{"formula": "rock salt ZnO with S on 4.17% of the anion sites", "case": "supercell of Zn48O46S2, σij = 0 for all components", "xc": "GGA-PBEsol", "remark": "the same calculation in r2SCAN+rVV10 missed its lab check", "energy above the wurtzite phase [meV per formula unit]": 257.0}
{"formula": "bare amorphous HfO2 surface", "case": "etch step CH3F(g) → CH3 (on 1 O) + F (on 1 Hf), with the surface's O-Hf formed, and Hf-O parted (CH3F breaking its C-F bond), 1.19 nm² supercell", "xc": "RPBE//r²SCAN+rVV10", "remark": "not checked against measurements; one patch of a glass that a learned potential made", "adsorption energy before reaction (negative if bound) [eV]": -0.36, "energy of the product relative to the separated reactants [eV]": -1.06}